Calculated properties

Formula  Space group  System  Theory  Remark  Result
the gas-phase oxidative addition MoCl4 + NH3 → MoH(NH2)Cl4  -  -  PBE0-D3(BJ)//ωB97X-D3(BJ)  the same calculation in ωB97M-V missed its lab check on activation energies  Δ‡H at 298 K (singlet PES, referenced to separated reactants) 159.6 kJ mol⁻¹
gas-phase reaction WOBr3 → WBr3 + O  -  -  a collision-limit estimate on PBE0-D3(BJ) with Lindemann falloff  not checked against measurements  log10 of an upper bound on the rate constant in s⁻¹ at 300 °C, in 100 Pa of N2 -43.0
amorphous In-Ga-Zn oxide (In:Ga:Zn = 4:2:3)  -  O atom (bonded to 4 In at 2.18 to 2.31 Å), defect-free, quenched sample 3  LAK on r²SCAN geometries  such values missed their lab check; a learned potential made the glass  nuclear quadrupole coupling constant C_Q of ¹⁷O -2.15 MHz
protolytic elimination of CH4 from Ga(CH3)3 + HCl to form Ga(CH3)2Cl in the gas phase  -  -  ωB97X-D3(BJ)  -  interatomic distance R(Ga-Cl) of the newly created bond in the first product 2.17 Å; MBO of the newly formed Ga–Cl bond in product 1 1.04; Hirshfeld atomic charge of gallium in product 1 0.53 e; r(H–C) for the bond formed in the second product 1.10 Å; BO_Mayer(H–C) of the new bond in product 2 1.00
orthorhombic BaSi  Cmcm, No. 63  r2SCAN structure, axes c < a < b  HSE06  -  (ρ₀λ)_a, constant mean free path 116 ×10⁻¹⁶ Ω m²; ρλ along the b axis at constant λ 169 ×10⁻¹⁶ Ω m²; resistivity–mean free path product for transport along c, constant-λ approximation 48.9 ×10⁻¹⁶ Ω m²; product of bulk resistivity and electron mean free path ρ0λ (constant λ, conductivity averaged over directions) 85.8 ×10⁻¹⁶ Ω m²
theta-Al2O3  -  Al vacancy defect (Vac_Al), charge -2, spin 1/2, on the Al site with 4 O at a mean 1.77 Å, about Cs symmetry, nucleus: Al with 6 O at 1.80 to 2.09 Å, part of the defect, 6.34 Å from the atom with the most spin  PBEsol on HSE06 geometries  -  quadrupole coupling constant CQ(²⁷Al) -11.6 MHz; spin-up minus spin-down electron count in the atom's Voronoi cell 0.000 electrons
orthorhombic Ni2Si  Pnma, No. 62  (001) face, outer planes as cut: Si/Ni/Ni/Si at depths of 0.0/0.4/1.2/1.6 Å, axes: 5.0 × 3.7 × 7.0 Å  RPBE//rev-vdW-DF2  not checked against measurements  surface energy (at mid-range chemical potentials) 1.71 J/m²
monoclinic GaAl7N8  Cm, No. 8  interstitial Co (Co_i), an ordered alloy  DD-RSH-CAM  a lower state may be missing; a charge may not be stable; a further charge may be stable; this method missed its lab check  lowest stable charge state q -2 e
isolated neutral Br–Xe atom pair  -  lowest electronic state found, classical scattering by the repulsive part of the potential, by centre-of-mass energy  scalar-relativistic ωB97M-V  not checked against measurements  elastic momentum-transfer cross section Qm at 100 eV 5.61 Å²; elastic momentum-transfer cross section Qm at 300 eV 3.40 Å²; elastic momentum-transfer cross section Qm at 1000 eV 1.83 Å²; elastic momentum-transfer cross section Qm at 3000 eV 0.953 Å²
single Cl adatom on bare Ti-terminated TiN(111)  -  -  r²SCAN+rVV10  not checked against measurements; the program warned about an electronic state; the slab's magnetism may be an artefact  energy change on adsorbing an isolated atom on the surface (negative if bound) -5.413 eV
the aqueous cleavage of the Si-H bond of Si(OSiH3)(SiH3)2-H (a cluster model of silicon's native oxide) by HF2⁻  -  3 further explicit waters, etchant at 1 mol/L, associative path  ωB97M-V/C-PCM//B3LYP-D4  this method missed its lab check  Gibbs free energy of association of the separated reactants into the reactant complex at 25 °C 41.0 kJ mol⁻¹; free energy ΔG of the reaction intermediate referenced to infinitely separated reactants (adduct, 25 °C) 37.6 kJ mol⁻¹; Gibbs energy of the second transition state relative to the separated reactants (Si-F forms, Si-H breaks and H transfer, 25 °C) 72.1 kJ/mol; ΔG of the product complex vs. separated reactants (25 °C) -72.7 kJ mol⁻¹
InGaZnO4  P2/m  F on O's site next to Li on Zn's site, Ga and Zn ordered in rows, charge +2, spin 1, on the O site with 3 In and 1 Zn at a mean 2.12 Å, about C1 symmetry, nucleus: Li with 4 O at 1.87 to 2.11 Å and 1 F at 2.04 Å, part of the defect, 1.96 Å from the atom with the most spin  PBEsol on HSE06 geometries  -  ⁷Li isotropic hyperfine coupling constant -1.49 MHz; anisotropic ⁷Li hyperfine constant b (A∥ = a + 2b) 0.92 MHz; ⁷Li quadrupole coupling constant (QCC) 0.10 MHz; spin-up minus spin-down electron count in the atom's Voronoi cell -0.004 electrons
In-Ga-Zn oxide (amorphous, 10:1:1 metal atomic ratio)  -  O atom (bonded to 3 In and 1 Ga; 3.76 Å from the defect) at an O vacancy (charge +2; the missing O was bonded to 3 In and 1 Zn; nearest metals Zn at 2.1 Å, In at 2.2 Å, In at 2.3 Å, In at 2.3 Å and Ga at 3.4 Å)  HSE06 on r²SCAN geometries  such values missed their lab check; a learned potential made the glass  nuclear quadrupole coupling constant C_Q of ¹⁷O -1.43 MHz
4H-SiC  -  interstitial W (W_i)  DD-RSH-CAM  a lower state may be missing; spin-orbit coupling matters here, and is left out; less sure for a partly filled d or f shell; a charge may not be stable; this method missed its lab check  (4+/3+) defect level above the top of the valence band 0.28 eV; (4+/3+) defect level below the bottom of the conduction band 3.06 eV
gaseous dicarbonyl(cyclopentadienyl)(ethyl)ruthenium (RuCpEt(CO)2)  -  O atom (bonded to C; one of 2 alike), isolated molecule  r²SCAN ΔSCF on r²SCAN+rVV10 geometries  its lab check passed, but lacked some of these elements  O 1s XPS binding energy on the vacuum scale with single-line experimental calibration 538.78 eV; ΔBE(O 1s) vs. gas-phase H2O (reference O bonded to 2 H) -1.12 eV; ΔBE_initial(O 1s) vs. O bonded to 2 H in H2O(g) 1.45 eV; O 1s core-level shift minus its initial-state part, relative to O bonded to 2 H in gas-phase H2O -2.57 eV
a-SiOₓ (x = 1.5, Si44O66 model)  -  reaction Si-O + HF → Si-F + H-O of one molecule with one Si-O bond, lowest found in a search over such bonds  r²SCAN+rVV10  barely checked against measurements; the glass is a bond-switching model; probably about 0.2 eV too low, to judge by coupled cluster on molecules  reaction barrier measured from the free molecule and the empty glass 0.20 eV